First-principles data

When a shorted TiN/BaTiO₃/TiN ferroelectric capacitor (tetragonal P4mm film, all layers (001)-oriented) (16 cation planes thick, ending in TiO2 below and BaO above, rock-salt TiN strained to fit the film, abrupt single-domain model) is calculated with r2SCAN+rVV10 (remark: not checked against measurements; the electrode is strained by up to 6.1%; carriers spilled into the film in r2SCAN+rVV10, so barriers and fields reflect a pinned band edge, not the interface), the voltage on the top electrode that makes both polarities equally stable (to first order) is -1.59 V.